Calculated properties

interstitial H in a stack of monoclinic ZrO2(010) between TiN(001) electrodes with 5.5 more O per nm², 2.0 Å from the electrode's outer plane at interface 1, 9.2×10¹³ per cm² by HSE (remark: one site in one model) => number of Bader electrons that the electrode gains from the defect 0.39, Bader charge of the H atom 0.60 e